Q: What does BEEF-vdW give for intermetallic TaVNi6 in Cmmm, No. 65?
A: The formation energy per atom is -0.3 eV/atom.

Q: What does r²SCAN give for intermetallic YAlSn in P-6m2, No. 187?
A: The formation energy per atom is -0.5 eV/atom.

Q: What does TM give for Ti2S3 in R-3m (remark: doubtful: it includes the strain energy of another functional's geometry)?
A: The formation energy per atom is -1.4 eV/atom.

Q: What does GGA-PBEsol give for calcium osmium ruthenium oxide (CaOsRuO6) in P312, No. 149 (remark: doubtful)?
A: The formation energy per atom is -1.5 eV/atom.

Q: What does optB88-vdW give for Cd3MgS2Te2 in Pm, No. 6 (remark: doubtful: it includes the strain energy of another functional's geometry)?
A: The formation energy per atom is -0.7 eV/atom.

Q: What does HSE give for intermetallic Au2In3Ag in P-4m2, No. 115?
A: The formation energy per atom is -0.2 eV/atom.

Task: estimate the MS-PBEl result for intermetallic Ti2NbAl5 in Pmmm, No. 47.
Answer: formation energy per atom -0.4 eV/atom

Task: estimate the N12 result for lanthanum iron antimonide (La3FeSb) in P4mm, No. 99.
Answer: formation energy per atom -0.5 eV/atom